Simulation summary

## HfPd4Ga3 (R-3m)
PBEsol results
average DOS within approximately ±0.2 eV of the Fermi level: 0.503 states/eV per atom

## ZrV$_{2}$N (No. 65), pressure: 10 GPa
PBEsol results
average DOS within approximately ±0.2 eV of the Fermi level: 0.946 states/eV per atom
mean Fermi velocity ⟨v$_{F}$⟩: 2.272 10⁵ m/s

## BiO$_{2}$ (bismuth tetroxide) (No. 141)
PBEsol results
average DOS within approximately ±0.2 eV of the Fermi level: 0.269 states/eV per atom

## ZrBr2Cl (Amm2)
rev-vdW-DF2 results
average DOS within approximately ±0.2 eV of the Fermi level: 0.433 states/eV per atom

## LaPd4Al3 (C2/m), +2% biaxial strain in the (0001) plane, other dimensions held
TM results
average DOS within approximately ±0.2 eV of the Fermi level: 0.532 states/eV per atom

## Cu$_{4}$InSn$_{2}$Sb (No. 25)
PBEsol results
average DOS within approximately ±0.2 eV of the Fermi level: 0.345 states/eV per atom
arithmetic mean of the Voigt and Reuss shear moduli: 33.07 GPa
modulus of elasticity (Hill average): 88.27 GPa
ν$_{VRH}$: 0.334
longitudinal sound velocity v$_{l}$ (polycrystalline): 3.954 km/s
transverse wave speed c$_{T}$ in a polycrystalline solid: 1.972 km/s

## TiTa$_{5}$NiPt (No. 25)
r2SCAN+rVV10 results
average DOS within approximately ±0.2 eV of the Fermi level: 0.629 states/eV per atom

## Pb$_{2}$HgSe$_{3}$ (No. 71)
r2SCAN results
average DOS within approximately ±0.2 eV of the Fermi level: 0.083 states/eV per atom

## Hg$_{2}$SnS$_{2}$Te (No. 139), pressure: 4.5 GPa
HSE06 results
average DOS within approximately ±0.2 eV of the Fermi level: 0.221 states/eV per atom

## CuO$_{2}$F (No. 20), biaxially strained by -3% in the (001) plane, cell otherwise fixed
rev-vdW-DF2 results
average DOS within approximately ±0.2 eV of the Fermi level: 0.177 states/eV per atom
elastic strain energy: 12.95 meV per atom
average in-plane stress (tensile positive): -6.030 GPa

## ZrNiZnSi$_{2}$ (No. 119)
PBEsol results
average DOS within approximately ±0.2 eV of the Fermi level: 0.262 states/eV per atom
arithmetic mean of the Voigt and Reuss shear moduli: 73.37 GPa
modulus of elasticity (Hill average): 190.6 GPa
single-crystal elastic constant C11: 242.1 GPa
single-crystal elastic constant C12: 107.5 GPa
single-crystal elastic constant C13: 116.2 GPa

## BaSn2 (P6/mmm)
rVV10+SOC results
average DOS within approximately ±0.2 eV of the Fermi level: 0.529 states/eV per atom

## NbSn (No. 139)
vdW-DF-cx results
average DOS within approximately ±0.2 eV of the Fermi level: 0.749 states/eV per atom
mean Fermi velocity ⟨v$_{F}$⟩: 3.491 10⁵ m/s

## Cr$_{5}$Si (No. 65), pressure: 5 GPa
N12 results
average DOS within approximately ±0.2 eV of the Fermi level: 0.735 states/eV per atom
spin polarisation near the Fermi level: -10.33 %
maximum local spin moment: 0.858 Bohr magnetons

## NbV$_{3}$ (No. 129), using the HfV$_{3}$ cell parameters
AM05 results
average DOS within approximately ±0.2 eV of the Fermi level: 1.650 states/eV per atom

## WFe2AuN (P4/mmm)
LAK results
remark: not the ground state
average DOS within approximately ±0.2 eV of the Fermi level: 0.615 states/eV per atom
spin polarisation near the Fermi level: -58.12 %
maximum local spin moment: 3.040 Bohr magnetons

## FeRh4ZnIn2 (P4/mmm)
HSE06 results
average DOS within approximately ±0.2 eV of the Fermi level: 0.155 states/eV per atom
spin polarisation near the Fermi level: -26.38 %
maximum local spin moment: 3.726 Bohr magnetons

## Hf$_{3}$GaN$_{2}$ (No. 71)
HSE06 results
average DOS within approximately ±0.2 eV of the Fermi level: 0.203 states/eV per atom

## HfPdSb (No. 189), +0.5% equibiaxial strain in (0001)
r2SCAN results
average DOS within approximately ±0.2 eV of the Fermi level: 0.737 states/eV per atom
elastic strain energy: 0.387 meV per atom
average in-plane stress (tensile positive): 0.715 GPa

## AgCu$_{2}$ (No. 63), shear strain of +3% between the [100] and [010] directions
PBEsol results
average DOS within approximately ±0.2 eV of the Fermi level: 0.307 states/eV per atom
elastic strain energy: 2.510 meV per atom
shearing stress (τ): 2.012 GPa

## ordered CdS$_{0.4}$Se$_{0.6}$ (No. 139), uniaxial [001] strain of -3.6%, laterally clamped
PBEsol results
average DOS within approximately ±0.2 eV of the Fermi level: 0.247 states/eV per atom
elastic strain energy: 14.19 meV per atom
longitudinal stress in uniaxial tension (+) or compression (−): -5.961 GPa

## BaRhSO$_{6}$ (No. 149)
r2SCAN results
average DOS within approximately ±0.2 eV of the Fermi level: 0.391 states/eV per atom
spin polarisation near the Fermi level: -96.19 %
maximum local spin moment: 0.509 Bohr magnetons

## MnPd$_{2}$Co$_{3}$ (No. 12)
PBEsol results
remark: doubtful: two programs disagree under PBEsol
average DOS within approximately ±0.2 eV of the Fermi level: 1.318 states/eV per atom

## PtCuAl (No. 74)
WC results
average DOS within approximately ±0.2 eV of the Fermi level: 0.382 states/eV per atom

## ZrNiGe (P4/nmm), at 15 GPa
LDA results
average DOS within approximately ±0.2 eV of the Fermi level: 0.492 states/eV per atom

## HfFeRhIn (No. 216)
LDA (VWN) results
average DOS within approximately ±0.2 eV of the Fermi level: 0.249 states/eV per atom
mean Fermi velocity ⟨v$_{F}$⟩: 2.779 10⁵ m/s

## MoNb$_{2}$C (No. 63)
LDA results
average DOS within approximately ±0.2 eV of the Fermi level: 0.699 states/eV per atom

## La$_{4}$Sc$_{2}$O (No. 139)
r2SCAN+D3(BJ)-ATM results
average DOS within approximately ±0.2 eV of the Fermi level: 1.388 states/eV per atom

## ZrAu7 (Fm-3m)
LAK results
average DOS within approximately ±0.2 eV of the Fermi level: 0.821 states/eV per atom

## Cu3Au-type PtCu$_{3}$, uniaxial [110] strain of +3%, laterally clamped
r2SCAN-L results
average DOS within approximately ±0.2 eV of the Fermi level: 0.410 states/eV per atom

## rock-salt indium monotelluride, pressure: 1.5 GPa
HSE06 results
average DOS within approximately ±0.2 eV of the Fermi level: 0.414 states/eV per atom
mean Fermi velocity ⟨v$_{F}$⟩: 11.03 10⁵ m/s

## Ta$_{5}$W$_{4}$ (No. 164)
PBEsol results
average DOS within approximately ±0.2 eV of the Fermi level: 0.794 states/eV per atom